Simulation summary

Q: What does HISS give for Ag replacing Pd (Ag_Pd) in cubic Al2 Pd1 in Fm3̄m (1 out of 8)?
A: The near-Fermi-level density of states (DOS, window half-width ≈ 0.4 eV) is 0.320 states/eV per atom.

Task: estimate the OFR2 result for monoclinic Ir1 Mg1 O4 in P2₁/c.
Answer: near-Fermi-level density of states (DOS, window half-width ≈ 0.4 eV) 0.660 states/eV per atom

Q: What does r2SCAN+rVV10 give for Cd replacing Mg (Cd_Mg) in tetragonal ordered MgIn₄.₅Ga₀.₅ in P4/mmm (1 out of 4)?
A: The near-Fermi-level density of states (DOS, window half-width ≈ 0.4 eV) is 0.386 states/eV per atom.

Q: What does SCAN+rVV10 give for orthorhombic Au4 Ir1 Rh1 Zn10 in Cmmm?
A: The near-Fermi-level density of states (DOS, window half-width ≈ 0.4 eV) is 0.261 states/eV per atom.

Q: What does GGA-PBEsol give for orthorhombic Al1 C2 V4 Zn1 in Amm2?
A: The near-Fermi-level density of states (DOS, window half-width ≈ 0.4 eV) is 0.572 states/eV per atom.

Q: What does HSE give for ZrTiAs2 in P63mc?
A: The near-Fermi-level density of states (DOS, window half-width ≈ 0.4 eV) is 0.333 states/eV per atom.

Task: estimate the MGGAC result for a neutral S vacancy (site 1 of 2) in Pt3S2Se2Te2 in P3m1 (36-atom cell).
Answer: near-Fermi-level density of states (DOS, window half-width ≈ 0.4 eV) 0.283 states/eV per atom

Q: What does r²SCAN give for K replacing Ba (K_Ba) (14-fold site) in hexagonal Al3 Ba3 Ga2 in P6₃/mmc (1 out of 12)?
A: The near-Fermi-level density of states (DOS, window half-width ≈ 0.4 eV) is 0.426 states/eV per atom.